Q: What does LDA give for wurtzite ZnS doped with 25% Cd on the cation sites (zero stress, single Zn36Cd12S48 SQS, monodomain state) (remark: not checked against measurements)?
A: The stiffness matrix element C11 is 123 GPa, the stiffness matrix element C12 is 63 GPa, the stiffness matrix element C13 is 52 GPa, the stiffness matrix element C33 is 144 GPa and the stiffness matrix element C44 is 26 GPa.

Task: estimate the PBE0-D3(BJ) result for gaseous BCpCl2.
Answer: smallest B-C interatomic distance, central atom to ligand 1.575 Å, longest center-to-ligand B-C distance 3.355 Å, smallest B-Cl interatomic distance, central atom to ligand 1.744 Å, longest center-to-ligand B-Cl distance 1.754 Å, intrinsic atomic orbital charge on the central B 0.23 e and Bader charge of the central B atom 2.01 e

Task: estimate the RPBE + defect scattering theory result for the Ta_i defect in Al3Ta (I4/mmm, #139) (tetragonal D0_22-ordered, space group I4/mmm (No. 139)) (remark: not checked against measurements; only the initial slope, as a whole at.% may add far less; may not be converged with the cell's size; a host atom left its site as it relaxed; spin-orbit coupling would change it).
Answer: orientationally averaged specific residual resistivity (dilute limit) 161 μΩ cm per at.%

Q: What does r2SCAN-D4//ωB97X-D3(BJ) give for gaseous Ru(NH2)3 (name: triamidoruthenium) (remark: not checked against measurements)?
A: The IE_v is 7.58 eV, the vertical electron affinity is 0.52 eV, the adiabatic EA is 0.61 eV and the E(neutral) − E(anion) at the anion's equilibrium geometry is 0.53 eV.